{"compound": "MgRhPdZn", "space_group": "F-43m", "method": "PET-MAD-S 1.6 (machine-learned potential)", "heat of formation [eV/atom]": -0.6}
{"compound": "CaNi4S4O4", "space_group": "C2/m, #12", "method": "r2SCAN", "heat of formation [eV/atom]": -0.9}
{"compound": "HgZn2SeTe2", "space_group": "Imm2, #44", "method": "PET-OMAD-S+D3(BJ) (machine-learned potential)", "heat of formation [eV/atom]": -0.3}
{"compound": "Be2Sn2BiSb3", "space_group": "C2, #5", "method": "r2SCAN", "heat of formation [eV/atom]": 0.0}
{"compound": "Li2Ba2ZrSe3S2", "space_group": "C2/m", "method": "r2SCAN", "heat of formation [eV/atom]": -1.9}
{"compound": "Cd2Hg2S3Te", "space_group": "Pc, #7", "method": "r2SCAN", "heat of formation [eV/atom]": -0.5}
{"compound": "zirconium orthosilicate (ZrSiO4)", "space_group": "I-4m2, #119", "method": "r2SCAN", "heat of formation [eV/atom]": -3.1, "lab value": "ZrSiO4 (zircon, I41/amd): formation enthalpy -2033.4 kJ/mol (298 K)"}
{"compound": "CdZnS2", "space_group": "I-42d, #122", "method": "r2SCAN+D3(BJ)", "heat of formation [eV/atom]": -0.9}
{"compound": "ScRhPt2", "space_group": "P4/mmm, #123", "method": "PET-OMat-S (machine-learned potential)", "heat of formation [eV/atom]": -0.9}
{"compound": "RuRh3", "space_group": "P4/mmm, #123", "method": "r2SCAN", "heat of formation [eV/atom]": 0.0}
{"compound": "Zr2AuAg", "space_group": "P4mm, #99", "method": "SevenNet-0 (machine-learned potential)", "heat of formation [eV/atom]": -0.3}
{"compound": "BaLaAuO4", "space_group": "I4mm, #107", "method": "PBEsol", "heat of formation [eV/atom]": -2.0}
{"compound": "Sr4ZnMg", "space_group": "P4/mmm", "method": "r2SCAN+SOC", "heat of formation [eV/atom]": -0.1}
{"compound": "Cs2La2ZnCdTe6", "space_group": "Amm2, #38", "method": "r2SCAN+D4", "remark": "doubtful: it includes the strain energy of another functional's geometry", "heat of formation [eV/atom]": -1.4}
{"compound": "LaRhPoO6", "space_group": "P312, #149", "method": "PBEsol", "heat of formation [eV/atom]": -1.6}
{"compound": "AgGeSeS2", "space_group": "C2/m, #12", "method": "r2SCAN+D3(BJ)", "heat of formation [eV/atom]": -0.2}
{"compound": "Ag2CaPbCl6", "space_group": "R3, #146", "method": "vdW-DF3-opt2", "heat of formation [eV/atom]": -1.4}
{"compound": "CdAt2", "space_group": "I-42d, #122", "method": "PET-MAD-S 1.6 (machine-learned potential)", "heat of formation [eV/atom]": -0.7}
{"compound": "Ra4SO3", "space_group": "C2/m", "method": "HSE06", "heat of formation [eV/atom]": -2.2}
{"compound": "CdAt3", "space_group": "C2", "method": "PBEsol", "heat of formation [eV/atom]": -0.5}
{"compound": "LaPtBi2", "space_group": "P4/nmm, #129", "method": "PBEsol", "heat of formation [eV/atom]": -0.7}
{"compound": "YScPt4Zn6", "space_group": "Immm, #71", "method": "WC", "remark": "doubtful: it includes the strain energy of another functional's geometry", "heat of formation [eV/atom]": -0.8}
{"compound": "MgSiPSb", "space_group": "I212121, #24", "method": "PBEsol", "heat of formation [eV/atom]": -0.2}
{"compound": "CdTiWO6", "space_group": "P312, #149", "method": "r2SCAN", "heat of formation [eV/atom]": -2.5}